Simulation summary

MgLaY [I4mm], Ca substituting for Mg, 1 in 9 / r2SCAN-L (remark: doubtful: it includes the strain energy of another functional's geometry) / energy of substitution: 0.54 eV
KNOF₂ [Pnma, No. 62], (100) surface plane, t_film = 13.8 Å / DFT (PBEsol) / calculated energy gap: 3.22 eV
Al₂PtSr [R3̄m, No. 166] / DFT (LDA) / electronic DOS in a window of about ±0.2 eV centered on the Fermi energy: 0.699 states/eV per atom / avg. Fermi velocity v_F: 4.196 10⁵ m/s
Ga₃Mn₈Ge [Amm2, No. 38] / SevenNet-l3i5 (machine-learned potential) / modulus of rigidity (Hill average): 49.57 GPa / Young's modulus (Voigt–Reuss–Hill average): 135.2 GPa / Γ-point frequency of the computational cell's topmost phonon branch: 381.6 1/cm / energy of mixing ΔE_mix (reference states: Mn₂Ge and Mn₂Ga, both in space group I4/mmm): -18.95 meV per atom / ν_H: 0.364 / longitudinal wave velocity of the polycrystalline aggregate: 5.531 km/s
GaSe (gallium selenide) [P6̄m2, No. 187], Mg dopant on a Ga site (site 1 of 2), 1 out of 16 / HSE06+D3(BJ) (remark: doubtful) / total spin moment per cell: 0.500 μB / maximum spin magnetic moment on a single atom: 0.100 μB
ordered In₀.₅Ga₀.₅P₀.₇₅As₀.₂₅ [P1, No. 1], Cd dopant on a Ga site (site 3 of 4), 1 out of 8 / DFT (r2SCAN) / lattice parameter a: 4.040 Å / unit-cell edge length b: 7.028 Å / c-axis lattice parameter: 14.05 Å / mean distance between the dopant and its 4 nearest neighbours: 2.548 Å / lattice volume change on a per-atom basis: 1.194 %
SnGe₁₁ [Cm, No. 8], Bi dopant on a Sn site, 1 out of 4 / PET-OMat-S (machine-learned potential) / energy of substitution: 0.63 eV
ordered Cu₂Te₀.₅Se₂.₅ [Pmmn, No. 59], Sb dopant on a Se site (next to 4 Cu), 1 out of 20 / PET-MAD-S 1.6 (machine-learned potential) / energy of substitution: 1.14 eV
PdTiZr₂Te₈, neutral Te vacancy (site 6 of 8) in a sheet, simulation box of 36 atoms / HSEsol (remark: doubtful: the run may have ended in a false, metastable or unconverged electronic or spin state) / calculated largest gap near E_F: 0.273 eV / calculated energy separation between the highest filled and lowest empty states: 0.225 eV
BiMoTi₄ [C2/m, No. 12], (010) surface plane, t_film = 3.4 Å / DFT (r2SCAN) / work function: 3.59 eV
PdIr₂Zr [P4/mmm, No. 123], neutral Pd vacancy, 32-site supercell, all Δμ = 0 relative to the elemental phases / r2SCAN+SOC (remark: doubtful) / E_form: 2.58 eV
SnCd₇S₂Se₆ [Cm, No. 8], neutral Se vacancy (site 6 of 6), 32-site supercell, all Δμ = 0 relative to the elemental phases / vdW-DF-cx (remark: doubtful: it includes the strain energy of another functional's geometry) / E_form: 2.60 eV
HfIr6Ga5 [Immm], neutral Ir-on-Ga antisite (next to 4 Ga, 2 Hf and 8 Ir), 24-atom cell / DFT (r2SCAN) / electronic DOS in a window of about ±0.4 eV centered on the Fermi energy: 0.349 states/eV per atom
Sn₂GeS₂Se₄ [C2/m, No. 12], ultrathin sheet, 1 layer thick / rVV10 / energy of cleavage: 0.39 J/m^2
ordered Zr₀.₅Ti₀.₅CuSi₂ [P4mm, No. 99], neutral Si on the Cu site, simulation box of 32 atoms / MS-B86bl / electronic DOS in a window of about ±0.4 eV centered on the Fermi energy: 0.253 states/eV per atom
Rb₂Se₂O₇ [C2/c, No. 15], Cl dopant on an O site (site 1 of 4), 1 out of 28 / DFT (LDA) / total spin moment per cell: 1 μB / maximum spin magnetic moment on a single atom: 0.158 μB